{"compound": "structurally distorted (100)-oriented cubic TaN with a bare surface", "system": "surface Ta atom (bonded to 5 N and H, and to C of the adsorbate; 0.7 Å below the adsorbate-free surface's top heavy atom; one of 2 alike) beside intact adsorbed AlMe3, adsorbed at a surface density of 0.65 × 10¹⁴ per cm²", "method": "PBEsol ΔSCF on r2SCAN+rVV10 geometries", "remark": "its lab check passed, but had no case like this; the thin slab distorts; the surface is metastable, as it has a lower form; the slab is probably too thin, so it may be 0.4 eV off; its calibration, in a metal, may not carry over", "core-level Ta 4f7/2 binding energy (from the Fermi level, calibrated to one measured line) [eV]": 23.77}
{"compound": "zinc-blende gallium arsenide", "space_group": "F-43m, No. 216", "system": "point defect Sb_Ga, charge state 0, defect concentration 1×10²⁰ cm⁻³, T = 300 K, within the RTA", "method": "HSE06 (partly with r2SCAN force constants) + T-matrix and Boltzmann transport", "remark": "the same calculation in r2SCAN missed its lab check; rough, as its electronic state depends on the k-points; the force constants are rough", "phonon frequency (below which 50% of the heat is carried) [THz]": 2.7, "phonon mean free path (below which 50% of the heat is carried) [nm]": 62}
{"compound": "gas-phase ligand exchange Cu(acac)2 + AlCl3 → Cu(acac)Cl + Al(acac)Cl2", "system": "acac: acetylacetonate", "method": "ωB97X-D3(BJ)", "Cu-Cl distance (new bond in the first product) [Å]": 2.11, "Cu-Cl Mayer bond order (new bond in the first product)": 1.03, "Hirshfeld charge on the Cu in the first product [e]": 0.61, "Al-O distance (new bond in the second product) [Å]": 1.80, "Al-O Mayer bond order (new bond in the second product)": 1.56, "Hirshfeld charge on the Al in the second product [e]": 0.47}
{"compound": "gas-phase reaction cod → cyclo[CH2CHCHCH2CHCHCHCH] + H2", "system": "cod: 1,5-cyclooctadiene", "method": "rev-vdW-DF2//PBE0-D3(BJ)", "remark": "not checked against measurements", "reaction enthalpy at 298 K [kJ/mol]": 92.9}
{"compound": "amorphous 4:1:1 indium-gallium-zinc oxide", "system": "O atom (bonded to 1 In and 2 Ga at 1.89 to 2.06 Å), defect-free, melt-quenched sample 2", "method": "LAK on r2SCAN geometries", "remark": "such values missed their lab check; a learned potential made the glass; the sign means little, as η is near 1", "quadrupole coupling C_Q of ¹⁷O [MHz]": -4.34}
{"compound": "ZnInGaO4", "space_group": "R3m", "system": "Nb on Zn's site, with the pure elements as reservoirs", "method": "HSE06", "remark": "a hybrid suits this metal reservoir poorly; not checked against measurements", "formation energy with Fermi level in mid gap [eV]": -5.23, "most stable charge with Fermi level in mid gap [e]": 3, "formation energy with Fermi level at valence band top (charge +3) [eV]": -9.78}
{"compound": "gas-phase reaction SiH2Me2 + HF → SiH2MeF + CH4", "method": "transition-state theory on PBE0-D3(BJ)", "remark": "not checked against measurements; the barrier from the reactants' complex may be much higher", "log10 of the rate per molecule in s⁻¹ under 100 Pa of the co-reactant (200 °C)": -11.9, "log10 of the rate per molecule in s⁻¹ under 100 Pa of the co-reactant (300 °C)": -9.3, "log10 of the rate per molecule in s⁻¹ under 100 Pa of the co-reactant (400 °C)": -7.5}
{"compound": "aqueous conversion of [Y(HO2)2(OH)(H2O)3] (distorted dodecahedral, singlet, ligand bound by 2 O and 2 OH, protonated at coordinated O ×2) to [Y(HO2)2(OH)(H2O)5] (capped square antiprismatic, singlet, ligand bound by 2 O and 1 OH, protonated at O and coordinated O)", "system": "balanced by liquid water; ligand, in any protonation state: peroxide", "method": "PBE0-D3(BJ)/SMD//B3LYP-D4 with no outer waters", "remark": "not checked against measurements", "standard Gibbs energy change at 25 °C [kJ/mol]": 27.8}
{"compound": "Σ3 (112)[1-10] symmetric tilt grain boundary of CsCl-structured RuAl with F in interstitial sites", "system": "solute coverage of 1.15 nm⁻²", "method": "RPBE", "remark": "not checked against measurements", "segregation energy from the same sort of site in bulk RuAl (negative if bound) (most stable site) [eV]": -1.28}
{"compound": "SiO2/Si3N4 stack (structure 2)", "system": "O atom (bonded to 2 Si at 1.62 to 1.64 Å with an angle of 146°; 5.1 Å into the amorphous SiO2 from the interface) in a stack", "method": "r2SCAN ΔSCF on HSE06 geometries", "remark": "atoms' shifts narrowly missed their lab check; one small model of the interface", "core-level O 1s binding-energy shift (relative to the mean line inside the amorphous SiO2) [eV]": 0.17}
{"compound": "amorphous In-Ga-O with In:Ga = 1:2", "system": "O atom (bonded to 1 In and 2 Ga at 1.84 to 2.15 Å), defect-free, melt-quenched sample 1", "method": "r2SCAN with semicore states", "remark": "such values missed their lab check; a learned potential made the glass", "quadrupole coupling C_Q of ¹⁷O [MHz]": 4.98}
{"compound": "4H-silicon carbide", "system": "point defect B_C, ground-state structure at each charge state q", "method": "r2SCAN", "remark": "not checked against measurements", "transition level above valence band (+1/0) [eV]": 0.02, "pressure coefficient of the transition level's height above the valence band (+1/0) [meV/GPa]": 0, "pressure coefficient of the transition level's depth below the conduction band (+1/0) [meV/GPa]": 2}